{"formula": "W on free-standing pristine 1L 1H-MoS2 under +4% biaxial strain (tensile)", "case": "saddle-point geometry for through-sheet diffusion", "xc": "r2SCAN+rVV10", "magnitude of z relative to the sheet midplane [Å]": 1.50, "q_Bader(W) [e]": 1.00, "Hirshfeld spin population of W, N↑ − N↓ [μB]": 0.00, "total spin moment of the cell [μB]": 0, "shortest W–S interatomic distance [Å]": 2.29, "shortest W–Mo interatomic distance [Å]": 2.37}
{"formula": "aluminum nitride", "sg": "No. 186", "case": "hexagonal wurtzite, shear plane (10-11), shear direction [-12-10], cell otherwise free to deform", "xc": "DFT-r2SCAN", "bond distance r_Al–N (bond with the largest elongation, shear strain 0%) [Å]": 1.887, "bond distance r_Al–N (bond with the largest elongation, shear strain 1.4%) [Å]": 1.891, "bond distance r_Al–N (bond with the largest elongation, shear strain 3.5%) [Å]": 1.897, "bond distance r_Al–N (bond with the largest elongation, shear strain 7%) [Å]": 1.907, "bond distance r_Al–N (bond with the largest elongation, shear strain 10.5%) [Å]": 1.918, "bond distance r_Al–N (bond with the largest elongation, shear strain 14%) [Å]": 1.930}
{"formula": "gaseous SiMe2F(NHSiMe3)", "case": "name: fluorodimethyl(trimethylsilylamino)silane", "xc": "ωB97X-D3(BJ)", "Si–C distance (center to ligand) [Å]": 1.858, "Si–F distance (center to ligand) [Å]": 1.620, "Si–N distance (center to ligand) [Å]": 1.709, "C-Si-C angle (at the central atom) [degrees]": 113, "C-Si-F angle (at the central atom) [degrees]": 106, "smallest C-Si-N angle (at the central atom) [degrees]": 110}
{"formula": "SiClF2* → SiF2* + Cl* on the Si-terminated C54-TiSi2(111) surface", "xc": "r2SCAN+rVV10//rev-vdW-DF2", "remark": "not checked against measurements", "ΔE_rxn (species adsorbed separately) [eV]": 0.24}
{"formula": "amorphous mixed oxide of indium, gallium and zinc in the atomic proportions 2:2:1", "case": "In atom (bonded to 4 O at 2.05 to 2.20 Å), defect-free, melt-quenched sample 7", "xc": "r2SCAN with semicore states", "remark": "such values missed their lab check, which had only other elements; a learned potential made the glass", "QCC C_Q for In-115 [MHz]": 324}
{"formula": "a-Si3N4 with 4.3 NH2/nm² and 4.3 NH/nm²", "case": "reaction N-H* + Hf(NMe2)4 → N-Hf(NMe2)3* + HNMe2 (Hf(NMe2)4 = tetrakis(dimethylamido)hafnium), 1.16 nm² slab cell, gas phase at 10 Pa", "xc": "transition-state theory on optB88-vdW//r2SCAN+rVV10", "remark": "r2SCAN+rVV10 missed its lab check on sticking probabilities; crowded by its periodic images; its edge-sharing tetrahedra may be unusually reactive; one patch of a glass that a learned potential made; the slab has a lower form", "log10 γ (γ = reaction probability per collision) at 250 °C": -1.9}
{"formula": "indium antimonide", "sg": "No. 216", "case": "under uniaxial tension along [100], all other stress components relaxed", "xc": "DFT-r2SCAN", "remark": "on a k-mesh that may miss the band edges", "theoretical energy gap Eg at tensile strain ε = 12.5% [eV]": 0.00, "theoretical energy gap Eg at tensile strain ε = 15% [eV]": 0.00, "theoretical energy gap Eg at tensile strain ε = 17.5% [eV]": 0.00, "theoretical energy gap Eg at tensile strain ε = 20% [eV]": 0.00, "theoretical energy gap Eg at tensile strain ε = 22.5% [eV]": 0.00, "theoretical energy gap Eg at tensile strain ε = 25% [eV]": 0.00}
{"formula": "amorphous In-Zn oxide (In:Zn = 1:5)", "case": "O atom (bonded to 1 In and 3 Zn; 3.50 Å from the defect) at an O vacancy holding one H (charge -1; as H on metal; the missing O was bonded to 3 In; nearest metals In at 2.1 Å, In at 2.1 Å, In at 2.3 Å, In at 3.5 Å and Zn at 3.5 Å)", "xc": "DFT-r2SCAN", "remark": "such values missed their lab check; a learned potential made the glass; it may ionize in a larger cell; metals trap two of the electrons, and in HSE06 such forms are almost never as stable as charge +1", "¹⁷O quadrupolar coupling constant C_Q [MHz]": 2.76, "quadrupolar asymmetry": 0.61}
{"formula": "the gas-phase dissociative ionization e⁻ + ZnCl(OiPr) → ZnCl + OiPr⁺ (rearranged) + 2 e⁻", "xc": "B2GP-PLYP-D3(BJ)//ωB97X-D3(BJ)", "remark": "not checked against measurements", "0 K thermochemical limit for the reaction [eV]": 9.24}
{"formula": "gaseous SiBr(CH3)3", "case": "10 Pa in a N2 background of 100 Pa", "xc": "unimolecular rate theory on ωB97M-V//PBE0-D3(BJ)", "remark": "this method missed its lab check on main-group rates; faster routes may be missing", "log10 of the total unimolecular decomposition rate constant in s⁻¹ at 100 °C, one-step channels": -28.6, "log10 of the total unimolecular decomposition rate constant in s⁻¹ at 200 °C, one-step channels": -19.7, "log10 of the total unimolecular decomposition rate constant in s⁻¹ at 300 °C, one-step channels": -13.9, "log10 of the total unimolecular decomposition rate constant in s⁻¹ at 400 °C, one-step channels": -9.8, "T(k_tot = 0.01 s⁻¹) for one-step unimolecular decomposition [°C]": 700}
{"formula": "dangling bond on an N atom bonded to two Ga atoms and one Al atom close to the Al0.25Ga0.75N(0001)/Al2O3 interface", "case": "1.1 Å into the Al0.25Ga0.75N from interface 2, the N face, (000-1), of Al0.25Ga0.75N against Al2O3, total charge 0, reaction: N-H + H′2 → N-H′ + HH′", "xc": "RPBE", "remark": "one path at one site in one model; not checked against measurements", "forward barrier height [eV]": 2.42, "reverse energy barrier [eV]": 2.42, "ΔE = E_final − E_initial [eV]": 0.00}
{"formula": "amorphous mixed oxide of indium, gallium and zinc in the atomic proportions 1:3:6", "case": "O atom (neighbours Ga at 1.79 Å (which has 3 O), Ga at 1.83 Å (4 O), Zn at 2.10 Å (5 O); 3.11 Å from the defect) at an O vacancy (charge +1; the missing O was bonded to 1 Ga and 3 Zn; nearest metals Zn at 2.1 Å, Zn at 2.2 Å, Zn at 2.5 Å, Ga at 2.5 Å and Ga at 3.1 Å)", "xc": "DFT-r2SCAN", "remark": "not checked against measurements; a learned potential made the glass; this form is never the stable one in HSE06", "oxygen-17 isotropic hyperfine coupling (HFC) [MHz]": -45.9, "¹⁷O hyperfine tensor eigenvalue closest to zero [MHz]": -32.4, "¹⁷O hyperfine principal value (intermediate in magnitude) [MHz]": -32.9, "principal ¹⁷O HFCC (largest in magnitude) [MHz]": -72.4}
{"formula": "gaseous RuHF2", "case": "name: difluorohydridoruthenium", "xc": "ωB97M-V without VV10//ωB97X-D3(BJ)", "remark": "not checked against measurements", "mean static electronic polarizability ⟨α⟩ [Å³]": 5.23}
{"formula": "clean monoclinic HfO2(-111) surface", "case": "band of the symmetric Si-C stretch of CH3 bonded to Si (one mode per cell) at the reacting site after the step SiMe3(NMe2) → SiMe3* + NMe2*, A_cell = 1.3 nm²", "xc": "rev-vdW-DF2", "remark": "such values missed their lab check in r2SCAN+rVV10; the product may have lower forms", "harmonic vibrational frequency [cm⁻¹]": 605}
{"formula": "scission of surface-bound CH2C(C)C(C)CO into surface-bound CH2C(C)CC and CO on Ru(0001)", "xc": "r2SCAN+rVV10//rev-vdW-DF2", "remark": "not checked against measurements", "ΔE_rxn (species adsorbed separately) [eV]": -0.61}
{"formula": "SiH2Br2_ads on tungsten (110)", "xc": "r2SCAN+rVV10//rev-vdW-DF2", "remark": "the same calculation in rev-vdW-DF2 missed its lab check on binding energies; some starts fell apart, so it may be short-lived", "harmonic Gibbs free energy of adsorption at 10 Pa and 200 °C [eV]": -2.04, "harmonic Gibbs free energy of adsorption at 10 Pa and 300 °C [eV]": -1.78, "harmonic Gibbs free energy of adsorption at 10 Pa and 400 °C [eV]": -1.52}
{"formula": "oxygen interstitial (O_i) in amorphous Ga2O3", "case": "at a site where it rests at charge 0 as a peroxide ion, with O bonded to Ga at 2.14 Å, Ga at 2.16 Å, and O bonded to Ga at 1.84 Å", "xc": "DFT-r2SCAN", "remark": "a learned potential made the glass; not checked against measurements, and a related check on crystals missed; a single hole may be bound too weakly; one site in one model", "effective electron correlation energy (U) [eV]": -0.59}
{"formula": "antipolar Hf0.5Zr0.5O2 (orthorhombic, Pbca, No. 61) with cation-site occupancies of 6.25% La and 6.25% Sc and a compensating O-site vacancy fraction of 3.12%", "case": "fully relaxed, single Hf14Zr14La2Sc2O62 SQS", "xc": "DFT (LDA)", "remark": "not checked against measurements", "shortest axis of the pseudocubic unit cell [Å]": 4.985, "pseudocubic lattice parameter bpc, with apc ≤ bpc ≤ cpc [Å]": 5.065, "largest of the three pseudocubic cell lengths [Å]": 5.208}
{"formula": "F/Si(100)-(2×1) (atomic adsorption, each dimer precovered with one NH2 and one H, all NH2 on one side of the row)", "case": "surface coverage 0.85 /nm²", "xc": "HSE06-D3//r2SCAN+rVV10", "remark": "not checked against measurements; a bond of the surface opens", "E_slab+ads − E_slab − E_ads,free [eV]": -3.76, "Ead referenced to 0.5 F2 [eV]": -2.99}
{"formula": "amorphous Si2N2O with 1.7 NH2, 3.4 OH and 3.4 NH per nm²", "case": "C atom (in C5HF6O2, which has no bond to the surface; bonded to 3 F and C; one of 2 alike) of reacted hexafluoroacetylacetone (enol) (split into C5HF6O2 (with no bond to the surface) and H (on N)), at a coverage of 0.85/nm²", "xc": "HSE06 ΔSCF on r2SCAN+rVV10 geometries", "remark": "not checked against measurements; one small patch, and a learned potential made the glass; the surface is metastable, as it has a lower form; other products may be lower", "C 1s core-level shift with respect to the C atom of gaseous hexafluoroacetylacetone that is bonded to 3 F and C and lies 1.34, 1.34, 1.34 and 1.52 Å from its heavy neighbours [eV]": -2.57}
{"formula": "1-dimethylamino-2-methyl-2-propanol adsorbed on α-cristobalite SiO2(101) with 4.9 single silanols per nm²", "case": "not dissociated, surface concentration 0.61E14 cm-2", "xc": "r2SCAN+rVV10", "adsorbate net charge from Bader analysis [e]": 0.14, "ΔE_vac on adsorption [eV]": -0.85}
{"formula": "hydrogenated amorphous SiCN with 39 atomic percent hydrogen (simulated as Si36N22C28H54)", "case": "reaction Si-CH3 + HF → Si-F + CH4 of one molecule with one Si-CH3 bond, before reaction, with the molecule sitting by one 1.86 Å bond taken as typical, where the attacked silicon bonds to 3 N and 1 C and the departing carbon to 3 H and 1 Si, making angles of 109°, 112° and 113° with the bond", "xc": "r2SCAN+rVV10", "remark": "the glass is a bond-switching model", "QTAIM charge of the attacked Si center [e]": 3.03, "net Bader charge on the departing C [e]": -0.72, "atoms-in-molecules (AIM) net charge of the molecule's fluorine [e]": -0.80, "partial charge (Bader) on the transferred H [e]": 0.71}
{"formula": "Pca2_1 ZrO2 (010) slab in vacuum (4 cation layers)", "case": "c as the polar axis, uptake of 2 H2O per surface in a 27 Å² cell", "xc": "r2SCAN on r2SCAN+rVV10 geometries", "remark": "not checked against measurements; it may have no barrier to the lower form; sensitive to the arrangement of H; only metastable", "magnitude of the vacuum-level offset between the two faces [eV]": 0.00}
{"formula": "4H-silicon carbide", "sg": "No. 186", "case": "H_i–B_Si, global-minimum configuration found for each charge state", "xc": "DFT-HSE06", "remark": "not checked against measurements", "defect level E(0/-1) − Ev, hydrostatic strain with ΔV/V₀ = -1.5% [eV]": 3.095, "defect level E(0/-1) − Ev, hydrostatic strain with ΔV/V₀ = +1.5% [eV]": 3.056, "(0/-1) charge transition level above the VBM at +2% biaxial strain in the (001) plane [eV]": 2.957, "Fermi level above EV at which the stable charge state changes between 0 and -1, at -1% strain under uniaxial stress along [100] [eV]": 3.009, "Fermi level above EV at which the stable charge state changes between 0 and -1, at +1% strain under uniaxial stress along [100] [eV]": 3.035}